DFT results

crystal	symmetry	case	theory	remark	top optical phonon [cm⁻¹]
γ-AlTi	-	-2% uniaxial strain along [001]	optB88-vdW	without LO-TO splitting	304
tetragonal AlMoNbTi	#99	+3.6% shear strain between [001] and [110]	HSE	without LO-TO splitting	324
tetragonal GaIr₂Zr	#139	on the lattice of TiIr2Ga	r²SCAN	without LO-TO splitting	276
tetragonal Ta₂Si₃C₄Ge	#119	-4.5% biaxial strain in the (110) plane	r²SCAN	without LO-TO splitting	728
orthorhombic Mo₃Nb₂Hf	#65	-	PET-OMat-S (machine-learned potential)	without LO-TO splitting	215
ScGaAl2N4	P4mm	at 4 GPa	GGA-PBEsol	without LO-TO splitting	756
tetragonal InCa₄	#87	-	GGA-PBEsol	without LO-TO splitting	165
CoSb2-type IrN₂	-	-	LDA	without LO-TO splitting	912